Computed values

rVV10 predicts that a neutral Ge vacancy (site 3 of 3) in Sn2Ge3SeTe4 (Cm) (30-atom cell, from the pure elements) has a defect formation energy of 0.79 eV.